Calculated properties

Be1 Cd1 S2 in Pna2$_{1}$, S$_{Cd}$ defect by r²SCAN with HSE06 band edges -> emission width at 300 K (hole capture at charge -1) 0.49 eV
Br1 Cl3 Mg2 in R$\bar{3}$m, V$_{Br}$ defect by r²SCAN+rVV10 with HSE06 band edges (remark: further charges may be stable) -> emission width at 300 K (hole capture at charge 0) 0.72 eV
Co1 O6 Sr2 Ta1 in Fm$\bar{3}$m, F$_{O}$ defect by r²SCAN with HSE06 band edges -> emission width at 300 K (hole capture at charge 0) 0.61 eV
O4 P1 Sb1 in P2$_{1}$/m, Sn$_{Sb}$ defect by r²SCAN+rVV10 with HSE06 band edges -> emission width at 300 K (electron capture at charge 0) 0.76 eV
Ge1 Mg2 Se4 in Pnma, Ge$_{Mg}$ defect, site 4a: 0 0 0 by r²SCAN with HSE06 band edges (remark: further charges may be stable) -> emission width at 300 K (electron capture at charge +1) 0.32 eV
3R-AgScO$_{2}$, N$_{O}$ defect by r²SCAN with HSE06 band edges -> emission width at 300 K (electron capture at charge 0) 0.53 eV
CaSi(BO3)2 in R-3, Be on B's site by r²SCAN with HSE06 band edges (remark: further charges may be stable) -> emission width at 300 K (electron capture at charge 0) 0.87 eV
Cd1 Se4 Zn3 in Amm2, Se$_{i}$ defect by r²SCAN+rVV10 with HSE06 band edges -> emission width at 300 K (electron capture at charge +1) 0.31 eV
AgBi3O2(PO4)2 in P1, interstitial H by r²SCAN with HSE06 band edges -> emission width at 300 K (hole capture at charge 0) 0.65 eV
2H-MoTe2 in P63/mmc, Te vacancy by DD-RSH-CAM -> emission width at 300 K (electron capture at charge 0) 0.20 eV
La2 O7 Zr2 in Fd$\bar{3}$m, Mg$_{La}$ defect by r²SCAN with HSE06 band edges (remark: further charges may be stable) -> emission width at 300 K (electron capture at charge 0) 0.69 eV
cubic Sc$_{2}$O$_{3}$ in Ia$\bar{3}$, C$_{i}$ defect by r²SCAN with HSE06 band edges (remark: further charges may be stable) -> emission width at 300 K (electron capture at charge +4) 0.80 eV
Au3 Nb1 Te4 in P$\bar{4}$3m, H$_{i}$ defect by r²SCAN+rVV10 with HSE06 band edges -> emission width at 300 K (electron capture at charge +1) 0.39 eV
KDyS2 in R-3m, S vacancy by r²SCAN+rVV10 with HSE06 band edges (remark: further charges may be stable) -> emission width at 300 K (hole capture at charge +1) 0.49 eV
Sr4SbAsO in I4mm, N on O's site by r²SCAN+rVV10 with HSE06 band edges (remark: further charges may be stable) -> emission width at 300 K (electron capture at charge 0) 0.30 eV
TiSnO4 in I41md, interstitial Ti by r²SCAN with HSE06 band edges (remark: further charges may be stable) -> emission width at 300 K (hole capture at charge +3) 0.66 eV